DFT results

* TS2 of water-mediated Si-N bond cleavage in the Si(OH)3-NHSiH3 cluster (silicon nitride model) in aqueous solution, 4 further explicit waters, in pure water, associative path; at this point: H transfer: B3LYP-D4/C-PCM interatomic distance r(Si-N) for the bond to the departing group 1.973 angstrom, magnitude of the unstable-mode frequency 764 cm-1
* In-Ga-Zn oxide (amorphous, 2:1:3 metal atomic ratio), O atom (neighbours Zn at 1.99 Å (which has 4 O), In at 2.12 Å (4 O), In at 2.19 Å (6 O), In at 2.29 Å (5 O); 2.43 Å from the defect) at an O vacancy holding one H (charge +1; as H on metal; the missing O was bonded to 4 In; nearest metals In at 2.1 Å, In at 2.2 Å, In at 2.4 Å, In at 2.7 Å and Zn at 3.0 Å): LAK ΔSCF on r²SCAN geometries (remark: not checked against measurements; a learned potential made the glass; without the cell's charged background, about 0.2 eV higher per unit of positive charge) core-electron binding energy shift ΔCEBE of O 1s from the O mean in the defect-free film 0.39 eV
* amorphous HfO2 on monolayer WS2, S atom (bonded to 3 W at 2.37 to 2.38 Å; 3.2 Å from the defect's centre; 1.4 Å into the monolayer WS2 from the other interface) at an S vacancy (charge -1; spin moment 1 μB; 1.5 Å into the monolayer WS2 from the interface) in a stack: PBEsol ΔSCF on HSE06+D3(BJ) geometries (remark: atoms' shifts narrowly missed their lab check; one small model of the interface) initial-state S 2p binding energy shift relative to the same atom in the defect-free structure -0.59 eV, core-hole screening contribution to the S 2p shift with respect to the same atom in the absence of the defect 0.09 eV
* the reaction Si2H6* + F* → SiH3SiH2* + HF* on Si-terminated TaSi2(10-12) precovered with 15.7 F per nm², 1.53 nm² cell: harmonic transition-state theory on r²SCAN+rVV10//rev-vdW-DF2 (remark: the same calculation in rev-vdW-DF2 missed its lab check on clean surfaces' barriers; the surface itself rearranges; the layer rearranges into a lower form than its reference; it may split as it lands; the layer rearranges into a higher form than its reference, and a lower one may exist; the layer has a lower arrangement that the search missed; the search may have missed a lower arrangement of the layer; may include a further rebuilding of the surface) log10 of the forward rate coefficient in s⁻¹ per surface site at 200 °C, for unit coverages of the reactants -18.8, log10 of the forward rate coefficient in s⁻¹ per surface site at 300 °C, for unit coverages of the reactants -13.2, log10 of the forward rate coefficient in s⁻¹ per surface site at 400 °C, for unit coverages of the reactants -9.3
* intermediate of the gas-phase ligand exchange AlH(C2H5)2 + AlH3 → AlH2(C2H5) + AlH2(C2H5), S = 0, new bonds formed and old bonds not yet broken: ωB97X-D3(BJ) Al-C bond length (bond that breaks during the reaction) 2.15 angstrom, bond order (Mayer) of the Al–C bond broken on going from reactants to products 0.55, Al-H bond length (bond that breaks during the reaction) 1.72 angstrom, bond order (Mayer) of the Al–H bond broken on going from reactants to products 0.48, separation of the aluminum and hydrogen atoms between which the reaction forms a bond 1.74 angstrom, Mayer bond index of the Al-H bond that the reaction creates 0.45
* Os3(CO)10H2 in solid form, P-1 phase, molecular solid, 2 formula units in each primitive cell: rev-vdW-DF2 mean Os-C bond length 1.922 angstrom, mean Os-Os bond length 2.853 Å, mean bridged Os–Os separation 2.703 angstrom, shortest intermolecular oxygen–carbon contact distance 3.03 angstrom, smallest intermolecular O–O separation 2.97 angstrom, shortest intermolecular oxygen–hydrogen contact distance 2.68 angstrom
* gallium- and fluorine-doped tetragonal Hf0.5Zr0.5O2 (space group P42/nmc) with Ga on 3.12% of the cation sites and F on 1.56% of the anion sites, zero external stress, random alloy modelled by one Zr16Hf15GaO63F SQS: HSE06 (remark: not checked against measurements; the tetragonal cell is distorted, and is tetragonal only on average) computed band gap Eg (counting any defect levels) 5.9 eV
* monoclinic ZrO2 in P21/c, C_i: r²SCAN with HSE06 band edges (remark: a lower state may be missing; the host's gap may be too narrow) (+1/−2) defect level above the top of the valence band 3.53 eV, (+1/−2) defect level below the bottom of the conduction band 1.67 eV
* 3/4-ML F-covered AlN(0001) (ML = one F per top Al) after uptake of 2.0 HF per nm², removal of one surface atom as AlF3(g), surface area of 1.00 nm² per cell: r²SCAN+rVV10 (remark: not checked against measurements; a rebuilt layer, which a real surface needn't reach; an upper bound; the polar slab has an unscreened field) energy of removal at the most favourable site found, using surface ligands where any are needed 5.37 eV
* near-interfacial V_Ge center in a GeO2-on-Ge(001) stack, 7.9 Å into the Ge from interface 1, Ge coordination 4: HSE06 (remark: one site in one model; this method missed its lab check) a_iso (73Ge, atom with the most spin, q = +1) -143.6 MHz
* zinc-blende-type AlN alloyed with Sr and Si at cation fractions of 8.33% and 8.33%, respectively, zero external stress, random alloy modelled by one Al40Sr4Si4N48 SQS: PBEsol (remark: not checked against measurements) lattice constant a 4.449 angstrom
* In-Ga-Zn oxide (amorphous, 1:2:1 metal atomic ratio), O atom (bonded to 1 In, 2 Ga and 1 Zn at 1.89 to 2.35 Å), quenched, defect-free, sample ID 8: LAK on r²SCAN geometries (remark: such values missed their lab check; a learned potential made the glass) ¹⁷O quadrupole coupling constant (C_Q) 3.21 MHz